{"formula": "gas-phase reaction CH2CHNCH2 → CH2CH + CH2N", "xc": "PBE0-D3(BJ)", "remark": "not checked against measurements", "reaction enthalpy Δ_rH at T = 298 K [kJ mol⁻¹]": 364.3, "entropy of reaction at 298 K and 1 bar [J/(mol K)]": 178}